Computed values

formula, case, method, remark, result
"NH2/H-terminated Si(100)-(2×1) (one of each per dimer, all NH2 on the same side of the dimer row)", "surface N atom (bonded to 2 H and Si, and to Mo of the adsorbate; 0.1 Å below the adsorbate-free surface's top heavy atom; N-Si 1.77 Å, N-adsorbate Mo 2.59 Å) beside intact adsorbed MoO2Cl2, coverage 0.85 per nm²", HSE06 ΔSCF on r2SCAN+rVV10 geometries, "its lab check passed, but had no case like this; at best metastable, as a reacted form is lower", nitrogen 1s ionisation energy referred to the adsorbate-free surface's vacuum level after calibration against a single measured line 402.59 eV
bare β-Si3N4(0001), "surface N atom (bonded to 2 Si, and to Si of the adsorbate; 0.1 Å below the adsorbate-free surface's top heavy atom) beside the adsorbed product of the step SiMe3(NMe2) → SiMe3* + NMe2*, coverage 0.67 per nm²", r2SCAN ΔSCF on r2SCAN+rVV10 geometries, "its lab check passed, but had no case like this; the surface is metastable, as it has a lower form; the product may have lower forms", nitrogen 1s ionisation energy referred to the adsorbate-free surface's vacuum level after calibration against a single measured line 403.06 eV; N 1s core-level shift with respect to the substrate line 0.42 eV; ΔBE_initial(N 1s) vs. substrate peak 0.42 eV; final-state contribution to the N 1s core-level shift relative to the substrate peak 0.00 eV
amorphous ZrO2 between TiN(001) electrodes, N atom (bonded to 5 Ti at 2.06 to 2.14 Å; in the electrode's outer plane) in a stack, PBEsol ΔSCF on r2SCAN geometries, "atoms' shifts narrowly missed their lab check; one small model of the interface; the stack has a lower, rebuilt form", "XPS binding energy of N 1s with respect to the Fermi level, calibrated to a single experimental line 396.88 eV; N 1s BE shift vs. the electrode-interior average -0.51 eV; nitrogen 1s binding energy shift excluding final-state screening, measured from the average line inside the electrode -0.41 eV; final-state effect on the nitrogen 1s binding energy relative to the average inside the electrode -0.10 eV"
pristine RuAl (110) facet, "N atom (bonded to 2 C and Zr, and to Al of the surface) of intact adsorbed ZrCp(NMe2)3, coverage 1.00 per nm²", RPBE ΔSCF on r2SCAN+rVV10 geometries, "its lab check passed, but had no case like this", Fermi-referenced N 1s XPS binding energy calibrated to a single measured peak 398.43 eV
OH-terminated amorphous SiO2 (4.1 OH nm⁻²), "N atom (in C10H31N5Ta; bonded to 2 C and Ta; one of 4 alike) of reacted Ta(NMe2)5 (turned into C10H31N5Ta (with H from the slab, on O)), coverage 0.69 per nm²", HSE06 ΔSCF on r2SCAN+rVV10 geometries, "its lab check passed, but had no case like this; one small patch, and a learned potential made the glass; the surface is metastable, as it has a lower form; other products may be lower", nitrogen 1s ionisation energy referred to the adsorbate-free surface's vacuum level after calibration against a single measured line 402.78 eV
TiN(001)/a-HfO2/TiN(001) MIM structure with 5.2 added oxygen atoms per nm², N atom (bonded to 1 Si at 1.74 Å and 3 Ti at 2.03 to 2.11 Å; bonded to the added Si; in the electrode's outer plane) at Si on Ti's site (0.9 Å outside the electrode's outer plane) in a stack, r2SCAN ΔSCF, "atoms' shifts narrowly missed their lab check; one small model of the interface; the stack has a lower, rebuilt form; includes a wider rearrangement of the stack; atoms move off their sites", "XPS binding energy of N 1s with respect to the Fermi level, calibrated to a single experimental line 396.17 eV; N 1s BE shift vs. the mean BE inside the defect-free electrode -1.12 eV"
uncovered (111) face of copper, "N atom (in C4H13AlN; bonded to 3 C and Al) of reacted AlH3(NEtMe2) (split into C4H13AlN (on Cu) and H (on Cu)), coverage 1.14 per nm²", PBEsol ΔSCF on r2SCAN+rVV10 geometries, "its lab check passed, but had no case like this; other products may be lower; the hole is probably overscreened in this small cell", Fermi-referenced N 1s XPS binding energy calibrated to a single measured peak 401.24 eV
amorphous Al2O3 with 7.2 OH per nm², "N atom (bonded to 2 H and C, and to Al of the surface) of intact adsorbed tBuNH2, coverage 0.90 per nm²", HSE06 ΔSCF on r2SCAN+rVV10 geometries, "one small patch, and a learned potential made the glass; the surface is metastable, as it has a lower form", nitrogen 1s ionisation energy referred to the adsorbate-free surface's vacuum level after calibration against a single measured line 405.74 eV
"metal-insulator-metal stack (monoclinic HfO2(010), W(110) electrodes, O excess of 5.6 atoms/nm²)", added N atom (bonded to 2 W at 1.97 to 2.14 Å and 2 Hf at 2.08 to 2.26 Å; 1.7 Å into the monoclinic HfO2(010) from the electrode's outer plane) at interstitial N (1.7 Å into the monoclinic HfO2(010) from the electrode's outer plane) in a stack, r2SCAN ΔSCF, atoms' shifts narrowly missed their lab check; one small model of the interface; atoms move off their sites; the oxide's binding energies are probably too high, "XPS binding energy of N 1s with respect to the Fermi level, calibrated to a single experimental line 396.19 eV"
"Ir(111), with a quarter layer of O in fcc hollows (2×2)", "N atom (bonded to 2 C and Si; one of 3 alike) of intact adsorbed SiH(NMe2)3, coverage 0.98 per nm²", r2SCAN ΔSCF on r2SCAN+rVV10 geometries, "its lab check passed, but had no case like this; at best metastable, as a reacted form is lower", Fermi-referenced N 1s XPS binding energy calibrated to a single measured peak 398.52 eV
pristine MgO (100) facet, "N atom (bonded to 2 C and Zr, and to Mg of the surface; one of 3 alike) of intact adsorbed ZrCp(NMe2)3, coverage 0.71 per nm²", PBEsol ΔSCF on r2SCAN+rVV10 geometries, "its lab check passed, but had no case like this; a bond of the surface opens", nitrogen 1s ionisation energy referred to the adsorbate-free surface's vacuum level after calibration against a single measured line 402.50 eV
uncovered (110) face of molybdenum, "N atom (in C2H6N; bonded to 2 C, and to 2 Mo of the surface) of the adsorbed product of the step SiMe3(NMe2) → SiMe3* + NMe2*, coverage 0.89 per nm²", r2SCAN ΔSCF on r2SCAN+rVV10 geometries, "its lab check passed, but had no case like this; the product may have lower forms", Fermi-referenced N 1s XPS binding energy calibrated to a single measured peak 398.44 eV
AlN(0001) with its top Al layer fully capped by NH2 and NH3 in a 3:1 ratio, "surface N atom (bonded to H, N and Al; accepting 2 H bonds from N, donating an H bond to N; level with the adsorbate-free surface's top heavy atom) beside reacted XeF2 (split into Xe (with no bond to the surface), F (with no bond to the surface) and F (on Al)), coverage 1.00 per nm²", r2SCAN ΔSCF on r2SCAN+rVV10 geometries, "its lab check passed, but had no case like this; the slab has an unscreened polarization field; the slab's own field lowers the top's lines by roughly 0.55 eV against the substrate's; other products may be lower", nitrogen 1s ionisation energy referred to the adsorbate-free surface's vacuum level after calibration against a single measured line 402.12 eV; N 1s core-level shift with respect to the substrate line 1.42 eV; ΔBE_initial(N 1s) vs. substrate peak 0.60 eV
gaseous benzotriazole, "N atom (bonded to N and C), isolated molecule", PBEsol ΔSCF on r2SCAN+rVV10 geometries, -, "N 1s core ionization energy (vacuum-level reference, calibrated using one measured peak) 405.26 eV; shift in N 1s core ionisation energy relative to nitrogen attached to 3 H in NH3 gas -0.26 eV"
"bare cubic TaN(100), distorted", "N atom (in C3H10NSi; bonded to H and Si, and to Ta of the surface) of reacted SiMe3(NHSiMe3) (split into C3H10NSi (on Ta) and C3H9Si (on Ta)), coverage 0.65 per nm²", r2SCAN ΔSCF on r2SCAN+rVV10 geometries, "its lab check passed, but had no case like this; the thin slab distorts; the surface is metastable, as it has a lower form; the slab is probably too thin, so it may be 0.4 eV off; other products may be lower", Fermi-referenced N 1s XPS binding energy calibrated to a single measured peak 397.29 eV; N 1s core-level shift with respect to the substrate line -1.13 eV; ΔBE_initial(N 1s) vs. substrate peak -2.29 eV; final-state contribution to the N 1s core-level shift relative to the substrate peak 1.16 eV
a-Al2O3/a-InGaZn4O7 stack, "added N atom (bonded to 1 H at 1.00 Å, 1 Ga at 1.88 Å, 1 Al at 1.90 Å and 1 Zn at 1.95 Å; 0.4 Å into the amorphous Al2O3 from the interface) at an O vacancy with added NH (charge 0; at the interface) in a stack", HSE06 ΔSCF, atoms' shifts narrowly missed their lab check; one small model of the interface; includes a wider rearrangement of the stack; atoms move off their sites, N 1s core level to amorphous InGaZn4O7 VBM energy separation (calibrated to one measured peak) 394.95 eV
pristine TiN (100) facet, "N atom (in C3H8N; bonded to 2 C, and to Ti of the surface) of the adsorbed product of the step Hf(NEtMe)4 → Hf(NEtMe)3* + NEtMe*, coverage 0.86 per nm²", r2SCAN ΔSCF on r2SCAN+rVV10 geometries, "its lab check passed, but had no case like this; the product may have lower forms; the hole is probably overscreened in this small cell", Fermi-referenced N 1s XPS binding energy calibrated to a single measured peak 397.98 eV; N 1s core-level shift with respect to the substrate line 0.76 eV; final-state contribution to the N 1s core-level shift relative to the substrate peak 1.01 eV
gaseous pyrrole, "N atom (bonded to H and 2 C), isolated molecule", PBEsol ΔSCF on r2SCAN+rVV10 geometries, -, "N 1s core ionization energy (vacuum-level reference, calibrated using one measured peak) 406.24 eV; shift in N 1s core ionisation energy relative to nitrogen attached to 3 H in NH3 gas 0.72 eV"
pristine GaN (10-10) facet, "N atom (in C4H12NSi; bonded to 2 C and Si, and to Ga of the surface) of reacted SiMe3(NMe2) (split into C4H12NSi (on Ga and N) and CH3 (on Ga)), coverage 1.01 per nm²", r2SCAN ΔSCF on r2SCAN+rVV10 geometries, "its lab check passed, but had no case like this; other products may be lower", nitrogen 1s ionisation energy referred to the adsorbate-free surface's vacuum level after calibration against a single measured line 404.84 eV; N 1s core-level shift with respect to the substrate line 3.05 eV; ΔBE_initial(N 1s) vs. substrate peak 1.99 eV; final-state contribution to the N 1s core-level shift relative to the substrate peak 1.06 eV
uncovered (110) face of tungsten, "N atom (in C2H6N; bonded to 2 C, and to 2 W of the surface) of reacted Ta(NMe2)5 (split into C8H24N4Ta (on W) and C2H6N (on W)), coverage 0.88 per nm²", PBEsol ΔSCF on r2SCAN+rVV10 geometries, "its lab check passed, but had no case like this; other products may be lower", Fermi-referenced N 1s XPS binding energy calibrated to a single measured peak 399.12 eV
OH-terminated m-ZrO2(-111) (4.5 bridging OH nm⁻²), "N atom (in C6H18N3Zr; bonded to 2 C and Zr, and to Zr of the surface; one of 2 alike) of the adsorbed product of the step O-H* + Zr(NMe2)4 → O-Zr(NMe2)3* + HNMe2, coverage 0.75 per nm²", PBEsol ΔSCF on r2SCAN+rVV10 geometries, "its lab check passed, but had no case like this; the product may have lower forms", nitrogen 1s ionisation energy referred to the adsorbate-free surface's vacuum level after calibration against a single measured line 402.78 eV
uncovered (0001) face of ruthenium, "N atom (bonded to 2 C and Si, and to Ru of the surface; one of 3 alike) of intact adsorbed SiH(NMe2)3, coverage 0.99 per nm²", PBEsol ΔSCF on r2SCAN+rVV10 geometries, "its lab check passed, but had no case like this; at best metastable, as a reacted form is lower", Fermi-referenced N 1s XPS binding energy calibrated to a single measured peak 399.77 eV
clean C54-TiSi2(001) slab, "N atom (bonded to O and N, and to Si and Ti of the surface) of intact adsorbed N2O, coverage 0.64 per nm²", PBEsol ΔSCF on r2SCAN+rVV10 geometries, "its lab check passed, but had no case like this; the thin slab distorts; the surface is metastable, as it has a lower form; at best metastable, as a reacted form is lower", Fermi-referenced N 1s XPS binding energy calibrated to a single measured peak 400.17 eV
gaseous bis(tert-butylimido)bis(dimethylamido)tungsten (W(NtBu)2(NMe2)2), "N atom (bonded to C and W; one of 2 alike), isolated molecule", r2SCAN ΔSCF on r2SCAN+rVV10 geometries, "its lab check passed, but lacked some of these elements", "N 1s core ionization energy (vacuum-level reference, calibrated using one measured peak) 402.06 eV; shift in N 1s core ionisation energy relative to nitrogen attached to 3 H in NH3 gas -3.46 eV; N 1s CLS in the initial-state approximation, relative to N bonded to 3 H in an isolated NH3 molecule -0.39 eV; N 1s BE shift due to final-state effects, referenced to N with 3 bonded H neighbors in NH3 vapor -3.07 eV"